rhombohedral ZnPdF6 (R-3), lithium atom occupying a zinc lattice site by r²SCAN with HSE06 band edges (remark: further charges may be stable) → emission bandwidth at 300 K for electron capture by a center of charge 0 0.49 eV
1T'-molybdenum(IV) telluride, dilute limit of Cu doping by r²SCAN+rVV10 (remark: it replaces Mo) → dissolution energy at saturation 1.30 eV, volume change 3.4 Å³ per solute atom
BaSi2O5 (Pnma), O vacancy, site 8d at 0.09 0.04 0.76 by r²SCAN with HSE06 band edges (remark: further charges may be stable) → ZPL (e⁻ capture at q = +1) 3.65 eV, relaxation energy for electron capture in charge state +1 1.58 eV, average phonon energy ⟨ħω⟩ for electron trapping at a defect of charge +1 74 meV, S (Huang–Rhys, lower bound) for e⁻ capture at q = +1 21.3, classical nonradiative multiphonon (NMP) barrier for electron capture in charge state +1 0.68 eV, emission maximum assuming radiative electron capture by a center of charge +1 2.07 eV
alpha-ditantalum carbide (P-3m1) by r2SCAN meta-GGA → nearest-neighbour bond length d(Ta–C) 2.19 Å
hexagonal SrCu (P63/mmc) by r²SCAN+rVV10 → formation energy from the elements -0.05 eV atom⁻¹
CdTeS (S content 88.6%) (F-43m), substitutionally disordered alloy by HSE06 hybrid DFT → calculated band gap in the presence of spin-orbit coupling 1.79 eV, calculated bandgap bowing coefficient b 1.85 eV, bowing parameter b (with SOC) 2.38 eV
α-aluminum(III) oxide (R-3c), lithium atom occupying an aluminum lattice site by r2SCAN meta-GGA (remark: the host may rearrange around Li_Al(+2); the host may rearrange around Li_Al(+1)) → (2+/+) defect level above the top of the valence band -0.34 eV
(Y0.75Sc0.25)2Si2O7 (C2/m), substitutionally disordered alloy by r2SCAN meta-GGA → ΔH_mix 6.0 meV per atom, regular solution parameter Ω 0.175 eV per shared site, mass density 3.87 g cm⁻³, volume in excess of the Vegard's law prediction -0.1 %
tetragonal Mo5B2P (101) surface (I4/mcm), top layer half a plane of Mo, then B by r2SCAN meta-GGA → work function Φ 4.38 eV
cubic diamond (carbon), defect pair of a carbon self-interstitial and substitutional boron by HSE06 hybrid DFT → magnetic moment (q = +1) 0 μB, magnetic moment (q = 0) 1 μB, magnetic moment (q = -2) 1 μB
tetragonal Ga2GeSe (I-42d), praseodymium atom occupying a gallium lattice site by r²SCAN with HSE06 band edges → emission bandwidth at 300 K for electron capture by a center of charge +1 0.30 eV
LiCrSi2O6 (P21/c), (110) surface, ending in 2 O over 2 Cr, from the bulk band edges by r²SCAN+U → ionisation energy 7.08 eV
tetragonal TiSnO4 (100) surface (I41md), top layer O, then TiSnO2 by r2SCAN meta-GGA → lowest empty surface level below the bottom of the conduction band 0.28 eV, tensile surface stress τ averaged over in-plane directions 1.0 N/m
EuCuP (P63/mmc), (10-12) surface, ending in CuP over 2 Eu by r2SCAN meta-GGA → displacement of surface phosphorus atoms away from the middle of the slab -0.20 Å, displacement of surface copper atoms away from the middle of the slab -0.23 Å
orthorhombic KSrPS4 (010) surface (Pnma), top layer half a plane of S, then KSrPS2, from the bulk band edges by r²SCAN+rVV10 → ionisation energy 6.02 eV
orthorhombic CuP2Se (Pbca), vacancy on the copper sublattice, in the growth that favours it most by r²SCAN+rVV10 with HSE06 band edges → defect formation energy at mid-gap 0.25 eV